First-principles data

crystal; symmetry; method; result
MnGa₂TeS₃; P1; r2SCAN; "elastic tensor component C24 -6.8 GPa; elastic tensor component C25 -1.8 GPa; elastic tensor component C26 2.3 GPa; elastic tensor component C34 -4.2 GPa; elastic tensor component C35 -6.5 GPa; elastic tensor component C36 1.0 GPa"
PdPS₄; P-1; r2SCAN+rVV10; "elastic tensor component C44 16.7 GPa; elastic tensor component C55 10.4 GPa; elastic tensor component C66 10.5 GPa; elastic tensor component C14 -1.7 GPa; elastic tensor component C15 1.8 GPa; elastic tensor component C16 -0.9 GPa"